First-principles data

crystal	case	method	remark	ionization energy [eV]
W₃Se₅S	isolated sheet, both in-plane lattice constants changed by +0.5%	HSE06@PBE	doubtful	5.2
MgCdCl₄	isolated sheet, both in-plane lattice constants changed by -0.75%	PBEsol	-	7.9
InGaS2	sheet	r2SCAN+D4	doubtful	6.8
BiAs₅Se₂Te₇	isolated sheet, cell parameters taken from BiSb₅Se₂Te₇	LAK	doubtful	5.4
GaSe	sheet, +1% biaxial strain in its plane	LDA	-	6.0
scandium(III) telluride	isolated sheet, uniaxial Δa/a_0 = -2%, with a the shortest lattice vector	PBE	-	5.2
tin(IV) sulfide	isolated sheet	HSE06	-	7.4
VReS4	sheet, on the lattice of MoReS4	rSCAN	-	5.8